First-principles data

formula  case  method  remark  static isotropic electronic polarizability α_iso [Å³]
gaseous RuS2  name: ruthenium disulfide  ωB97M-V without VV10//ωB97X-D3(BJ)  not checked against measurements; a ground state's spin is unsure  13.3
gaseous TaCl4(NEtMe)  name: tetrachloro(ethylmethylamido)tantalum  ωB97M-V without VV10//ωB97X-D3(BJ)  not checked against measurements  22.0
gaseous HfF4  name: hafnium tetrafluoride  ωB97M-V without VV10//ωB97X-D3(BJ)  not checked against measurements  5.09
gaseous Zr(SH)2  name: bis(sulfanyl)zirconium  ωB97M-V without VV10//ωB97X-D3(BJ)  not checked against measurements; a ground state's spin is unsure  17.5
gaseous V(OMe)2  name: dimethoxovanadium  ωB97M-V without VV10//ωB97X-D3(BJ)  not checked against measurements  11.2
gaseous Cr(CO)4  name: tetracarbonylchromium  ωB97M-V without VV10//ωB97X-D3(BJ)  not checked against measurements  14.4
gaseous ZnEtCl  name: chloro(ethyl)zinc  ωB97M-V without VV10//ωB97X-D3(BJ)  not checked against measurements  9.68
gaseous Ga(EtCp)Me2  name: (ethylcyclopentadienyl)dimethylgallium  ωB97M-V without VV10//ωB97X-D3(BJ)  not checked against measurements  20.1
gaseous InMeI  name: iodo(methyl)indium  ωB97M-V without VV10//ωB97X-D3(BJ)  not checked against measurements  14.6
gaseous Ni(allyl)  name: (allyl)nickel  ωB97M-V without VV10//ωB97X-D3(BJ)  not checked against measurements  9.77
gaseous MoFCl  name: chlorofluoromolybdenum  ωB97M-V without VV10//ωB97X-D3(BJ)  not checked against measurements  8.49
gaseous TiF4(SMe2)  name: (dimethyl sulfide)tetrafluorotitanium  ωB97M-V without VV10//ωB97X-D3(BJ)  not checked against measurements  12.2
gaseous RuH2Cl2  name: dichlorodihydridoruthenium  ωB97M-V without VV10//ωB97X-D3(BJ)  not checked against measurements  10.6
gaseous Ge(OAc)2  name: bis(acetato)germanium  ωB97M-V without VV10//ωB97X-D3(BJ)  not checked against measurements  13.5
gaseous Mo(CO)3(PF3)  name: tricarbonyl(trifluorophosphine)molybdenum  ωB97M-V without VV10//ωB97X-D3(BJ)  not checked against measurements  17.0
gaseous Co(CO)(NO)(PH3)  name: carbonyl(nitrosyl)(phosphine)cobalt  ωB97M-V without VV10//ωB97X-D3(BJ)  not checked against measurements; spin-contaminated  13.7